MgPSe3 (R-3), sheet, 3 layers; r2SCAN+rVV10; mean electron effective mass 0.42 electron masses
tetragonal Ca4GeTe5 (#79); r²SCAN (remark: doubtful); mean electron effective mass 0.43 electron masses
tetragonal vanadium oxyphosphate (#129), two-dimensional crystal, 1 layer thick; rVV10; mean electron effective mass 2.11 electron masses
monoclinic diarsenic trioxide (#5); BEEF-vdW; mean electron effective mass 1.42 electron masses